crystal  system  theory  mean bond distance of the stretching bonds [Å]  longitudinal Cartesian force constant between the bonded atoms [eV/Å²]  relative contribution of the named vibration to the band [%]
α-cristobalite SiO2(101) with 4.9 single silanols per nm²  band of the Si-O stretch of O bonded to Hf and Si (mixed with the bend of OH bonded to Hf and Si; Hf-O stretch of O bonded to Hf and Si; one mode per cell) at the reacting site before the step O-HfCl(OH)2* + H2O → O-Hf(OH)3* + HCl (earlier: HfCl4 binds at O-H and loses Cl as HCl, then H2O replaces the grafted group's Cl with OH, releasing HCl (twice)), 1.6 nm² cell  r²SCAN+rVV10  1.615  25.1  37